DFT results

crystal	symmetry	functional	frequency of the lowest Γ-point optical mode (negative values denote imaginary frequencies) [cm^-1]
V2Pd	Fd-3m, cubic	GGA-PBEsol	126.9